Computed values

AuAgBa2 in P3m1 by GGA-PBEsol (remark: without LO-TO splitting) → top optical phonon 104 cm-1
AuTi2 in I4/mmm by AM05 → density of states within about 0.2 eV of the Fermi level 0.507 states/eV per atom, mean Fermi velocity 3.805 10⁵ m/s, shear modulus (Hill average) 54.64 GPa, Young's modulus (Hill average) 145.9 GPa, elastic constant C11 223.3 GPa, elastic constant C12 75.36 GPa
ordered Zn0.25Cd0.25Hg0.5Te in P-42m by PET-OMAD-S+D3(BJ) (machine-learned potential) → elastic constant C44 19.82 GPa, Poisson's ratio (Hill average) 0.368, longitudinal speed of sound in a polycrystal 3.018 km/s, transverse speed of sound in a polycrystal 1.379 km/s, elastic Debye temperature 146.5 K
Lu4Ba3O9 in R3, +0.75% uniaxial strain along [1-100] by r²SCAN → lowest optical phonon at the zone centre (negative if imaginary) 34.21 cm⁻¹, mean electronic relative permittivity 4.007, long-wavelength refractive index (mean over directions) 2.002